Simulation summary

bare Mo(110), reaction imidazole → C3H3N2* + H* (by C-H scission), 1.12 nm² cell, gas at 10 Pa by transition-state theory on rev-vdW-DF2//r²SCAN+rVV10 (remark: this method missed its lab check on sticking probabilities; an upper limit; no saddle was found) => log10 of the reaction probability per collision (250 °C) 0.0